Ti4NbC3N2 (R-3m) | HSE06 | density of states within about 0.4 eV of the Fermi energy 0.235 states/eV per atom
ZrAg5 (P4/mmm) | r2SCAN+rVV10 | density of states within about 0.4 eV of the Fermi energy 0.467 states/eV per atom
NbCoP (Pnma) | r²SCAN | density of states within about 0.4 eV of the Fermi energy 0.683 states/eV per atom
TiCu3Ni2 (R3m) | r²SCAN | density of states within about 0.4 eV of the Fermi energy 0.632 states/eV per atom | G_Hill 73.63 GPa | Young's modulus (Voigt–Reuss–Hill average) 194.4 GPa | alloy formation enthalpy from the F-43m parent compounds TiCu5 and TiNi5 12.25 meV/atom | ν_H 0.320 | isotropic aggregate V_P 5.820 km/s
TiCu4 (Pnma), (100) surface, 6.7 Å film | HSE06 | density of states within about 0.4 eV of the Fermi energy 0.440 states/eV per atom
Ag2CrO2 (P-3m1), neutral Cr vacancy, 35-atom cell | r2SCAN+rVV10 | density of states within about 0.4 eV of the Fermi energy 0.222 states/eV per atom | spin polarization near the Fermi level 74.67 % | total magnetic moment per cell 13.45 μB | maximum local spin moment 2.058 μB
MnCo2NiPt4 (Fmm2) | PBEsol | density of states within about 0.4 eV of the Fermi energy 1.121 states/eV per atom | spin polarization near the Fermi level -36.36 % | maximum local spin moment 3.436 μB | alloy formation enthalpy from the Fmm2 parent compounds MnCo2Ni5 and MnCo2Pt5 -34.26 meV/atom
B2 PdAl, Fe atom occupying a Pd lattice site, 1-in-16 replacement | r2SCAN+rVV10 | density of states within about 0.4 eV of the Fermi energy 0.336 states/eV per atom | spin polarization near the Fermi level -4.35 % | total magnetic moment per cell 2.036 μB | maximum local spin moment 2.038 μB
BaPtCu (P-6m2), Sr atom occupying a Ba lattice site, 1-in-8 replacement | r²SCAN | density of states within about 0.4 eV of the Fermi energy 0.396 states/eV per atom
AgAl7 (R-3m), neutral H interstitial, 32-atom host supercell | TPSS | density of states within about 0.4 eV of the Fermi energy 0.340 states/eV per atom
WMoSn (I4/mmm) | r²SCAN | density of states within about 0.4 eV of the Fermi energy 0.355 states/eV per atom
IrCoPbO6 (P312), neutral O self-interstitial, 27-atom host supercell | r²SCAN | density of states within about 0.4 eV of the Fermi energy 0.405 states/eV per atom | spin polarization near the Fermi level -0.62 % | maximum local spin moment 0.898 μB
CrPO4F (C2/c), Cl atom occupying an O lattice site (site 1 of 2), 1-in-16 replacement | PBEsol | density of states within about 0.4 eV of the Fermi energy 0.361 states/eV per atom | spin polarization near the Fermi level 100 % | total magnetic moment per cell 9 μB | maximum local spin moment 1.964 μB
Y2Pt3PdGa4 (C222), Al atom occupying a Ga lattice site (site 2 of 3), 1-in-12 replacement | r²SCAN | density of states within about 0.4 eV of the Fermi energy 0.513 states/eV per atom
Ca2LaN2 (R-3m) | MS-PBEl | density of states within about 0.4 eV of the Fermi energy 0.176 states/eV per atom
Ba3Mn2S6 (Fmmm), Cs atom occupying a Ba lattice site (8-fold site), 1-in-9 replacement | PBEsol | density of states within about 0.4 eV of the Fermi energy 0.359 states/eV per atom | spin polarization near the Fermi level 67.75 % | total magnetic moment per cell 23.58 μB | maximum local spin moment 3.377 μB
SrLa2Bi9 (P4/mmm), neutral vacant Bi site (site 3 of 4), 24-atom host supercell | EV93 | density of states within about 0.4 eV of the Fermi energy 0.565 states/eV per atom
TiVO4 (I41md) | r2SCAN-L | density of states within about 0.4 eV of the Fermi energy 0.306 states/eV per atom | spin polarization near the Fermi level 98.39 % | maximum local spin moment 1.015 μB
W2Ir5Pt (Amm2), neutral vacant W site (site 1 of 2), 32-atom host supercell | PBEsol | density of states within about 0.4 eV of the Fermi energy 0.567 states/eV per atom
LaRuGeSi2 (I4mm), Lu substituting for La, 1 in 9 | optB86b-vdW | density of states within about 0.4 eV of the Fermi energy 0.378 states/eV per atom
ordered PtSe1.4Te0.6 (Cm), neutral Se self-interstitial, 45-atom host supercell | r2SCAN+D3(BJ) | density of states within about 0.4 eV of the Fermi energy 0.286 states/eV per atom
Ti4Ni5Ag3Al4 (P-43m) | PBEsol | density of states within about 0.4 eV of the Fermi energy 0.617 states/eV per atom | largest normal-mode wavenumber at the simulation cell's Brillouin-zone center 327.2 cm^-1
MgTiGa2 (P4/mmm), Sn atom occupying a Mg lattice site, 1-in-8 replacement | MS-B86bl | density of states within about 0.4 eV of the Fermi energy 0.443 states/eV per atom
CaPd4Ga6 (P-6m2), Al atom occupying a Ga lattice site (11-fold site), 5.56% Al doping | r2SCAN+D3(BJ)-ATM | density of states within about 0.4 eV of the Fermi energy 0.332 states/eV per atom
ordered W0.8Mo0.2N (P-6m2), Ta atom occupying a W lattice site (site 1 of 2), 1-in-16 replacement | PBEsol | density of states within about 0.4 eV of the Fermi energy 0.511 states/eV per atom
Nb6SnSe8 (P-3), Cl atom occupying a Se lattice site (6-fold site), 1-in-16 replacement | PBEsol (remark: doubtful: the average over energy may be far from the value at the Fermi level itself, and can even change the other way) | density of states within about 0.4 eV of the Fermi energy 0.367 states/eV per atom
Hf2NbMn8Al (P3m1), Zr substituting for Hf (next to 3 Al, 12 Mn and 1 Nb), 1 in 6 | optB88-vdW | density of states within about 0.4 eV of the Fermi energy 1.229 states/eV per atom | spin polarization near the Fermi level 2.36 % | total magnetic moment per cell 2.03 μB | maximum local spin moment 0.481 μB
Na2TcI6 (R-3) | r2SCAN+SOC | density of states within about 0.4 eV of the Fermi energy 0.812 states/eV per atom
CuCoNiS4 (Imma), neutral vacant Cu site, 28-atom host supercell | LDA | density of states within about 0.4 eV of the Fermi energy 0.513 states/eV per atom
MnCoFe6Pd2Ni2 (Pm) | LDA (remark: doubtful) | density of states within about 0.4 eV of the Fermi energy 1.189 states/eV per atom | spin polarization near the Fermi level -11.70 % | maximum local spin moment 2.485 μB
Sr3ScFe2O9 (P-3m1), Ba substituting for Sr (site 2 of 2), 1 in 9 | PBEsol | density of states within about 0.4 eV of the Fermi energy 0.257 states/eV per atom | spin polarization near the Fermi level -63.69 % | total magnetic moment per cell 15.03 μB | maximum local spin moment 1.908 μB
WAlC2 (P3m1), neutral C-on-Al antisite, 36-atom cell | r²SCAN | density of states within about 0.4 eV of the Fermi energy 0.289 states/eV per atom